Simulation summary

Formula  Space group  lab value  Method  Energy of formation [eV/atom]
Ir2AuS4  P2/m  -  r²SCAN  -0.4
W2O2Cl3F  Cm  -  r²SCAN+rVV10  -1.7
KYbPo2  P-3m1  -  r²SCAN+rVV10  -1.2
Ac2ThO4Te  P4/mmm  -  r²SCAN  -3.6
copper(I) iodide  Cmcm  CuI (F-43m): formation enthalpy -67.9 kJ/mol (298.15 K)  r²SCAN+rVV10  -0.1
Pd2ThH  I4/mmm  -  r²SCAN+rVV10  -0.7
Al6Ti2SiC  R-3m  -  r²SCAN  -0.2
Sr2Pd18Sb3P7  P3m1  -  r²SCAN  -0.6
Bi2Li  I4/mmm  -  r²SCAN  -0.2
BaAu2S4O16  C2/m  -  r²SCAN+rVV10  -1.4
Os3Pa  Pm-3m  -  GGA-PBEsol  -0.1
NbBa2O3F2  I4mm  -  r²SCAN+rVV10  -3.4
potassium chlorate  Pnma  KClO3 (monoclinic, P21/m): formation enthalpy -93.5 kcal/mol (298 K)  r²SCAN  -0.8
Li3CuS2  Ibam  -  r²SCAN+D4  -1.2
CaSc3Zn8  Pmmm  -  r²SCAN+rVV10  -0.4
ZnLi4O3  Pmn2_1  -  r²SCAN+rVV10  -1.9
1T-hafnium ditelluride  P-3m1  -  r²SCAN+rVV10  -1.0
NbTa2S3Cl3  P3m1  -  vdW-DF-cx  -1.3
Ga3Cu3Se4S2  C222  -  HSE  -0.7
CaCu4Ga  P-6m2  -  GGA-PBE  -0.2
Pb(N3)Br  Pnma  -  r²SCAN+rVV10  -0.1
ReAlO5  Cc  -  r²SCAN  -2.2
HgBa2As2  Pmm2  -  r²SCAN+rVV10  -1.0
Sn3InBa  I4mm  -  r²SCAN  -0.4